DFT results

Within optB88-vdW//r²SCAN+rVV10, the reaction O-H* + Ru(acac)3 → O-Ru(acac)2* + Hacac (Ru(acac)3 = tris(acetylacetonato)ruthenium) at a full inhibitor layer of (dimethylamino)trimethylsilane (bound by SiMe3(NMe2) + H* → SiC3H9* + C2H7N; 2.8 per nm²) on amorphous SiO2 with 4.1 OH per nm² (1.45 nm² cell) (remark: not checked against measurements; from a constrained structure, not a true saddle; one patch of a glass that a learned potential made; the slab has a lower form) is found to have an ETS relative to the separated reactants of 2.60 eV.